{"formula": "clean Ru(0001)", "case": "band of the C-C stretch of CH bonded to two C and Ru (mixed with the bend of CH bonded to two C and Ru; the highest in wavenumber of 3 such; 2 modes per cell) at the reacting site before the step C5H5* → C5H4* + H* (earlier: Cp is adsorbed alone), 1.0 nm² surface cell", "xc": "r2SCAN+rVV10", "remark": "such values missed their lab check in r2SCAN+rVV10", "intensity-weighted band centre (harmonic) [1/cm]": 1304, "harmonic frequency of the deuterated isotopologue (D replacing H) [1/cm]": 1249}
{"formula": "OH-terminated α-cristobalite SiO₂(101) with 4.9 single Si-OH groups per nm²", "case": "band of the Si-O stretch of OH bonded to Hf and Si (one mode per cell) at the reacting site before the step O-HfCl3* + H2 → O-HfHCl2* + HCl (earlier: HfCl4 binds at O-H and loses Cl as HCl), 1.6 nm² surface cell", "xc": "r2SCAN+rVV10", "remark": "such values missed their lab check in r2SCAN+rVV10; less sure, as it couples to atoms that were held", "harmonic frequency [1/cm]": 829, "harmonic frequency of the deuterated isotopologue (D replacing H) [1/cm]": 808}
{"formula": "4H-silicon carbide", "case": "P atom occupying a Si lattice site neighboring a Mg atom occupying a Si lattice site, 4H polytype, charge -1, C1 symmetry, local vibrational mode: the 2nd highest of 2, mostly of atoms other than the defect's P, in a phonon gap", "xc": "PBEsol at r2SCAN's lattice", "remark": "its lab check passed, but had no case like this", "harmonic vibrational frequency [1/cm]": 663}
{"formula": "hydroxylated monoclinic HfO2(001), with 7.6 bridging OH per nm²", "case": "band of the skeletal bend at Hf bonded to six O (mixed with the skeletal bend at Mo bonded to Cl and five O; Mo-O stretch of O bonded to two Hf and Mo; one mode per cell) at the reacting site after the step O-H* + MoO2Cl2 → O-MoO2Cl* + HCl, 1.1 nm² cell", "xc": "rev-vdW-DF2", "remark": "such values missed their lab check in r2SCAN+rVV10; the product may have lower forms; less sure, as it couples to atoms that were held", "harmonic frequency [1/cm]": 614}
{"formula": "β-Si₃N₄(0001) with NH₂ and NH coverages of 6.0 and 6.0 nm⁻²", "case": "band of the antisymmetric N-H stretch of NH2 bonded to Hf (the higher in wavenumber of 2 such; one mode per cell) at the reacting site after the step N-HfCl2(NH2)* + NH3 → N-HfCl(NH2)2* + HCl (earlier: HfCl4 binds at N-H and loses Cl as HCl, then NH3 replaces the grafted group's Cl with NH2, releasing HCl), 1.5 nm² surface cell", "xc": "r2SCAN+rVV10", "remark": "such values missed their lab check in r2SCAN+rVV10; the product may have lower forms", "harmonic frequency [1/cm]": 3583, "anharmonic frequency (Morse estimate) [1/cm]": 3423, "harmonic frequency of the deuterated isotopologue (D replacing H) [1/cm]": 2639}
{"formula": "silicon (001) (clean, 2x1 reconstruction)", "case": "band of the bend of SiH bonded to three Si (2 modes per cell) at the reacting site after the step SnH4(g) → SnH3* + H* (at neighbouring atoms of two dimers in one row (bare Si and bare Ge)), 2.4 nm² surface cell", "xc": "DFT (PBEsol)", "remark": "the product may have lower forms", "intensity-weighted band centre (harmonic) [1/cm]": 570}
{"formula": "hydroxylated monoclinic ZrO2(001), with 7.5 bridging OH per nm²", "case": "gain peak (mostly the antisymmetric C-H stretch of CH3 bonded to Si) in the infrared difference spectrum (after less before, reacting groups only, field normal to the surface, 20 cm-1 line width) of the step O-H* + SiMe3(NMe2) → O-SiMe3* + HNMe2, 1.1 nm² cell", "xc": "r2SCAN+rVV10", "remark": "such values missed their lab check in r2SCAN+rVV10; the product may have lower forms", "harmonic frequency [1/cm]": 3086}
{"formula": "zinc blende gallium phosphide", "case": "interstitial H atom neighboring an O atom occupying a P lattice site, charge 0, C3v symmetry, local vibrational mode: the 2nd highest of 4, shared by the defect's O and H, 2-fold degenerate", "xc": "HSE06 at r2SCAN's lattice", "remark": "the cell may be too small", "harmonic frequency calculated in the 64-atom host supercell with one k-point [1/cm]": 502}
{"formula": "clean Mo(110)", "case": "band of the rock of CH3 bonded to C (mixed with the torsion of CH3 bonded to C; skeletal bend at CH bonded to two C and N; the 8th highest in wavenumber of 8 such; one mode per cell) at the reacting site after the step SiH3(NiPr2) → SiH3* + NiPr2*, 1.1 nm² surface cell", "xc": "r2SCAN+rVV10", "remark": "such values missed their lab check in r2SCAN+rVV10; the product may have lower forms", "harmonic frequency [1/cm]": 360, "harmonic frequency of the deuterated isotopologue (D replacing H) [1/cm]": 302}
{"formula": "bare Cu(111)", "case": "band of the bend of CH bonded to two C (mixed with the bend of CH bonded to two C and Ru; bend of CH bonded to two C and Cu; one mode per cell) at the reacting site after the step RuCp2 → Ru(C5H5)* + C5H5*, 0.9 nm² cell", "xc": "r2SCAN+rVV10", "remark": "such values missed their lab check in r2SCAN+rVV10; the product may have lower forms", "harmonic frequency [1/cm]": 867}
{"formula": "c-boron arsenide", "case": "interstitial H atom, charge 0, C3v symmetry, local vibrational mode: the highest of 4, mainly a stretch of B-H", "xc": "HSE06 at r2SCAN's lattice", "remark": "rough, as the stretch pulls hard on its neighbours", "harmonic frequency calculated in the 64-atom host supercell with one k-point [1/cm]": 2397}
{"formula": "adsorbate-free GaN(101̄0)", "case": "band of the rock of CH3 bonded to N (the 2nd highest in wavenumber of 3 such; one mode per cell) at the reacting site after the step SiMe3(NMe2) → SiMe3* + NMe2*, 1.0 nm² surface cell", "xc": "r2SCAN+rVV10", "remark": "the product may have lower forms", "harmonic frequency [1/cm]": 1102, "harmonic frequency of the deuterated isotopologue (D replacing H) [1/cm]": 844}
{"formula": "amorphous InGaZnO₄ slab bearing 6.9 OH per square nanometer of surface", "case": "band of the O-H stretch of weakly hydrogen-bonded OH bonded to Ga and W (one mode per cell) at the reacting site before the step O-H* + O-WF5* → (O)2WF4* + HF (earlier: WF6 binds at O-H and loses F as HF), 1.2 nm² surface cell", "xc": "r2SCAN+rVV10", "remark": "such values missed their lab check in r2SCAN+rVV10; one small patch, and a learned potential made the glass", "harmonic frequency [1/cm]": 3648, "harmonic frequency of the deuterated isotopologue (D replacing H) [1/cm]": 2657}
{"formula": "fluorinated rutile TiO2(110), with 5.2 terminal F and 5.2 bridging F per nm²", "case": "band of the symmetric Ti-F stretch of F bonded to two Ti (mixed with the motion of the slab's own bonds; 6 modes per cell), 1.1 nm² surface cell", "xc": "DFT (PBEsol)", "remark": "such values missed their lab check in r2SCAN+rVV10; one of several forms of this termination; less sure, as it couples to atoms that were held", "intensity-weighted band centre (harmonic) [1/cm]": 530}
{"formula": "β-Ga2O3", "sg": "C2/m", "case": "Si on Ga's site next to Zn on Ga's site, charge +1, at a 4-fold site of Ga, C1 symmetry, local vibrational mode: the 3rd highest of 4, mainly a stretch of O-Si", "xc": "r2SCAN meta-GGA", "remark": "its lab check passed, but had no case like this", "harmonic vibrational frequency [1/cm]": 858, "ω_harm (defect ²⁸Si → ³⁰Si) [1/cm]": 850, "harmonic frequency ω with an O atom 1.66 Å away from the defect's Si labeled as ¹⁸O instead of ¹⁶O [1/cm]": 837}
{"formula": "quartz-type germanium dioxide", "case": "interstitial H atom neighboring an Al atom occupying a Ge lattice site, charge 0, C1 symmetry, local vibrational mode: the highest of 6, mainly a stretch of O-H", "xc": "PBEsol at r2SCAN's lattice", "harmonic vibrational frequency [1/cm]": 3178}
{"formula": "zinc blende gallium arsenide", "case": "interstitial N atom, charge -1, Cs symmetry, local vibrational mode: the highest of 3", "xc": "HSE06 at r2SCAN's lattice", "harmonic frequency calculated in the 64-atom host supercell with one k-point [1/cm]": 823}
{"formula": "zinc blende ZnS", "case": "interstitial H atom neighboring a Cl atom occupying a S lattice site, charge 0, C2v symmetry, local vibrational mode: the 3rd highest of 4, a bend or wag of H across its bonds to Zn and Zn", "xc": "RPBE at r2SCAN's lattice", "harmonic frequency calculated in the 64-atom host supercell with one k-point [1/cm]": 653}
{"formula": "otherwise H-covered Si0.25Ge0.75(001)-2×1", "case": "band of the rock of BH2 bonded to two Si (mixed with the twist of BH2 bonded to two Si; one mode per cell) at the reacting site after the step B2H6(g) → BH3* + BH3(g) (at the two atoms of one dimer (bare Si and bare Si)), 2.5 nm² cell", "xc": "rev-vdW-DF2", "remark": "the product may have lower forms", "harmonic frequency [1/cm]": 565}
{"formula": "adsorbate-free wurtzite ZnO(101̄0)", "case": "band of the symmetric Hf-O stretch of O bonded to Hf and three Zn (mixed with the Zn-O stretch of O bonded to Hf and three Zn; one mode per cell) at the reacting site after the step HfCl4 → HfCl3* + Cl*, 1.3 nm² surface cell", "xc": "rev-vdW-DF2", "remark": "such values missed their lab check in r2SCAN+rVV10; the product may have lower forms", "harmonic frequency [1/cm]": 610}
{"formula": "clean Ir(111)", "case": "band of the wag of CH2 bonded to C and Ir (mixed with the rock of CH3 bonded to C; one mode per cell) at the reacting site after the step ZnEt2 → ZnEt* + Et*, 1.0 nm² surface cell", "xc": "r2SCAN+rVV10", "remark": "such values missed their lab check in r2SCAN+rVV10; noisy force constants; the product may have lower forms", "harmonic frequency [1/cm]": 1161, "harmonic frequency of the deuterated isotopologue (D replacing H) [1/cm]": 930}
{"formula": "H-passivated Si₀.₅Ge₀.₅(100)-2×1 surface with one H atom per dimer atom", "case": "band of the bend of GeH bonded to Ge and two Si (2 modes per cell) at the reacting site before the step Si-H* + Hf(NEtMe)4 → Si-Hf(NEtMe)3* + HNEtMe, 1.2 nm² surface cell", "xc": "rev-vdW-DF2", "remark": "one random arrangement of the alloy", "intensity-weighted band centre (harmonic) [1/cm]": 532}